GW (G0W0 from HSE06) run on rhombohedral niobium sesquioxide (R-3) finished: calculated E_g^dir = 0.71 eV, Z factor at the valence band edge = 0.72, quasiparticle weight at the conduction band minimum = 0.69, calculated fundamental gap including spin–orbit effects = 0.59 eV, calculated lowest direct bandgap including spin-orbit interaction = 0.71 eV
HSE run on Ba2CuAgSb2 (P-6m2) finished: calculated E_g^dir = 0.91 eV, calculated fundamental gap including spin–orbit effects = 0.24 eV, calculated lowest direct bandgap including spin-orbit interaction = 0.73 eV
HSE run on tetragonal iron mercury thiocyanate (I-4) finished: calculated E_g^dir = 2.51 eV, calculated fundamental gap including spin–orbit effects = 2.43 eV
GW (G0W0 from r2SCAN) run on tetragonal Ga5AgS8 (P-42m) finished: calculated E_g^dir = 2.95 eV, Z factor at the valence band edge = 0.77, quasiparticle weight at the conduction band minimum = 0.80, calculated fundamental gap including spin–orbit effects = 2.70 eV, calculated lowest direct bandgap including spin-orbit interaction = 2.94 eV
HSE run on trigonal PuFr2Cl6 (P-3m1) finished: calculated E_g^dir = 2.89 eV
HSE run on monoclinic Cr2P5O15 (P2/c) finished: calculated E_g^dir = 0.66 eV
r2SCAN+U+rVV10 run on trigonal MnLi2Br6 (P-31m) finished: calculated E_g^dir = 0.73 eV
r2SCAN+rVV10 run on monoclinic V2PaK3Se6 (C2/m) finished: calculated E_g^dir = 0.93 eV, calculated fundamental gap including spin–orbit effects = 0.80 eV